Computed values

We ran r2SCAN on HfNi$_4$Cu [#186] and found that its compression modulus is 198 GPa.
When Ti2Co [I4/mmm] is calculated with r2SCAN, the compression modulus is 138 GPa.
We ran r2SCAN on Al$_2$Ge$_2$O$_7$ [#2] and found that its compression modulus is 236 GPa.
We ran r2SCAN on Ca2NiPd2 [Immm] and found that its compression modulus is 78 GPa.